Computed values

Formula & Case & Theory & Remark & Lower bound on the orders of magnitude by which uptake is faster on Mo(110) than on Si$_3$N$_4$ at 150 °C & Lower bound on the orders of magnitude by which uptake is faster on Mo(110) than on Si$_3$N$_4$ at 250 °C & Lower bound on the orders of magnitude by which uptake is faster on Mo(110) than on Si$_3$N$_4$ at 350 °C & Upper end of the range of log10(rate on Mo(110) / rate on Si$_3$N$_4$) for uptake at 150 °C & Upper end of the range of log10(rate on Mo(110) / rate on Si$_3$N$_4$) for uptake at 250 °C & Upper end of the range of log10(rate on Mo(110) / rate on Si$_3$N$_4$) for uptake at 350 °C \\
\hline
bare Mo(110) versus amorphous Si3N4 with 4.3 NH2 and 4.3 NH per nm² & initial uptake of bis(acetylacetonato)dioxomolybdenum after the inhibitor acetylacetone (enol) (100 Pa; a full layer wherever it stays), precursor at 10 Pa & transition-state theory on optB88-vdW//r²SCAN+rVV10 (no better than guessing on published processes) & r2SCAN+rVV10 missed its lab check on sticking probabilities; first steps on ideal surfaces, not a film's selectivity; one patch of a glass that a learned potential made; the limits are for a further step that takes 1 s or no time; the slab has a lower form; this approach missed its lab check on selectivity; uptake on Mo(110) is rough; uptake on Si3N4 may be too low & -16.3 & 22.5 & 16.8 & 37.6 & 30.5 & 25.7 \\